DFT results

With HSE06 on r²SCAN+rVV10 geometries, we obtain for layered hexagonal (held flat) ZnO with Na on 16.7% of the cation sites and In on 16.7% of the cation sites (stress-free, one quasi-random Zn32Na8In8O48 cell) (remark: not checked against measurements) a ΔEv relative to wurtzite (anion alignment) of -0.08 eV and a lowest unoccupied level relative to that of the wurtzite phase, aligned at the anions of 0.14 eV.
With r2SCAN, we obtain for AlN (#216) (under [100] uniaxial tensile stress) (remark: past the first instability in r2SCAN) a minimum Al–N distance at maximum stress among atoms that are neighbors in the unstrained crystal of 2.17 angstrom and a maximum Al–N bond length at peak stress (bonds as defined in the unstrained crystal) of 2.17 angstrom.
Calculations on GaMe3 adsorbed on fluorinated anatase TiO2(001), with 4.7 terminal F per nm² (coverage 0.78 per nm², intact) with rev-vdW-DF2//r²SCAN+rVV10 (remark: not checked against measurements; the real surface's reconstruction is left out) yield an E_slab+ads − E_slab − E_ads,free of -0.56 eV.
Calculations on antipolar orthorhombic (Pbca) ZrO2 with N on 1.56% of the anion sites and Cl on 1.56% of the anion sites (stress-free, Zr32O62NCl cell) with r²SCAN+rVV10 yield an average effective coordination number of Zr of 6.8, an average bond length of Zr of 2.153 angstrom, an average effective coordination number of O of 3.4, an average bond length of O of 2.151 angstrom, an average effective coordination number of N of 3.9 and an average bond length of N of 2.106 angstrom.